DFT results

crystal; symmetry; case; theory; remark; result
trigonal Ag₈Cu; P3̄1m, no. 162; neutral vacant Ag site (next to 9 Ag and 3 Cu), 27-atom supercell; DFT (PBEsol); doubtful; density of states within about 0.4 eV of the Fermi level 0.264 states/eV per atom
rhombohedral Y₈SiSe₃S₄; R3̄m, no. 166; neutral interstitial Y, 32-site supercell, all Δμ = 0 relative to the elemental phases; HSE06 hybrid DFT; doubtful: it includes the strain energy of another functional's geometry; formation energy 5.81 eV
monoclinic Mg₃Cd₄S₆Se; Cm, no. 8; Bi-for-S substitution (site 2 of 6), 1 of 12 replaced; DFT-LDA; -; theoretical gap between filled and empty levels 0.081 eV
NbVO5; Pnma; Sc substituting for Nb, 1 in 4; HSE06 hybrid DFT; -; "theoretical gap between filled and empty levels 1.323 eV; net spin moment of the cell 2 μB; largest spin moment on one atom 0.726 μB"
ZrNb2MoS8; P3m1; neutral Mo-on-Nb antisite (site 2 of 2), 36-atom cell, from the pure elements; rVV10; -; formation energy 0.77 eV
rhombohedral SrMgNiGa; R3m, no. 160; -; DFT (PBEsol); without LO-TO splitting; highest zone-center phonon frequency 258 cm⁻¹
orthorhombic TaNiSi; Pnma, no. 62; neutral Si-on-Ni antisite, 24-atom supercell; r2SCAN-L; -; density of states within about 0.4 eV of the Fermi level 0.427 states/eV per atom
triclinic La₂Y₃ScTe₆; P1̄, no. 2; neutral La-on-Y antisite (site 1 of 2), 36-atom supercell; HSE06 hybrid DFT; -; density of states within about 0.4 eV of the Fermi level 0.549 states/eV per atom
AuCu6Sn5; P-6m2; Pt substituting for Cu (site 1 of 3), 1 in 18; r2SCAN meta-GGA; -; density of states within about 0.4 eV of the Fermi level 0.342 states/eV per atom
Rb₂NaRhBr₆; -; (10-10) film, around 13 Å in thickness, indices relative to the ordered structure's axes, outermost Rb exchanged for Tl; r2SCAN meta-GGA; -; electron affinity 4.39 eV
orthorhombic Co₄PtNi(110) surface; Pmm2, no. 25; 8.2 Å slab; HSE06 hybrid DFT; -; theoretical band gap 0.00 eV
orthorhombic Ba₂Sr₂PBr₅; Immm, no. 71; -; r2SCAN meta-GGA; -; mean electron effective mass 0.52 electron masses
tetragonal U₂Ni₂Sn; P4/mbm, no. 127; -; PBEsol+SOC; -; net magnetic moment 0.28 μB per atom
Rb2TlInI4; P2/m; Te substituting for I (next to 2 In, 3 Rb and 1 Tl), 1 in 16; HSE06 hybrid DFT; -; "lattice constant a 8.859 Å; lattice constant b 5.132 Å; lattice constant c 8.874 Å; mean distance from the doped site to its 6 nearest neighbours 3.517 Å; change in volume per atom -1.087 %"
tetragonal Ta₃S₂; I4/mmm, no. 139; neutral C interstitial defect, 25-site supercell, all Δμ = 0 relative to the elemental phases; HSE06+D3(BJ); doubtful: it includes the strain energy of another functional's geometry; formation energy 1.61 eV
tetragonal Sr₂ScAu₄Ga₃; P4̄m2, no. 115; neutral Au-on-Ga antisite (5-fold site), 30-site supercell, all Δμ = 0 relative to the elemental phases; GAM; doubtful: it includes the strain energy of another functional's geometry; formation energy 0.62 eV